Computed values

optB88-vdW run on AgSb₂AlSe₅ [P3m1, #156], 2D sheet, 1-layer slab (remark: doubtful: it includes the strain energy of another functional's geometry) finished: formation energy = -0.30 eV/atom
WC run on HfTi2C3 [Immm] (remark: doubtful: it includes the strain energy of another functional's geometry) finished: formation energy = -0.97 eV/atom
SevenNet-0 (machine-learned potential) run on SnSb2S2Te2 [R3m] (remark: doubtful: it includes the strain energy of another functional's geometry) finished: formation energy = -0.22 eV/atom
DFT-PBEsol run on TaSb₃O₈F₄ [Fmmm, #69] finished: formation energy = -1.77 eV/atom